Task: estimate the HSE06-D3(BJ)//r2SCAN+rVV10 result for the reaction In-O-H* + Zr(NMe2)4 → In-O-Zr(NMe2)3* + HNMe2 (next cycle's ligand exchange; following O-H* + InMe3 → O-InMe2* + CH4 and then O-InMe2* + H2O → O-InMe(OH)* + CH4 and then O-InMe(OH)* + H2O → O-In(OH)2* + CH4; the grafted In is bonded to one O and one OH of the surface) on α-cristobalite SiO2(101) with 4.9 single silanols per nm² (1.63 nm² cell) (remark: r2SCAN+rVV10 missed its lab check on barriers; a barrierless path may exist; a lower path may exist; the starting surface has a lower form).
Answer: activation energy from the adsorbed state 0.40 eV, ETS relative to the separated reactants -1.80 eV, transition-state energy relative to the adsorbed products 1.08 eV and overall Ea (max. rise from any state to a later state, incl. desorption) 1.38 eV

Q: What does hybrid DFT (HSE06) give for an O vacancy defect near the interface of an amorphous SiO2 film with a β-Ga2O3(010) substrate (4.3 Å into the amorphous SiO2 from interface 1, at a site bonded to 2 Si) (remark: one site in one model; a nearby site is lower; a lower state of another sort isn't counted; not converged with the cell's size; this method missed its lab check)?
A: The effective correlation energy U (negative for negative-U behavior), charge state +1 is -2.01 eV.